Calculated properties

orthorhombic K2ZrH6 (Ama2) by r²SCAN → distance to the next valence band 0.20 eV
monoclinic Ag3VCl2F6 (C2/m) by r²SCAN → distance to the next valence band 0.07 eV
trigonal Ba5O4(OH)2 (P-3m1) by r²SCAN+rVV10 → distance to the next valence band 0.15 eV
rhombohedral ZnGaAsS (R3m) by r²SCAN → distance to the next valence band 0.00 eV